Simulation summary

According to r²SCAN, AgHfO(AsO4) (space group C2/c) has a formation energy of -2.06 eV per atom.
At the r²SCAN level, yavapaiite-type BaZr(PO4)2 shows a formation energy of -3.08 eV per atom.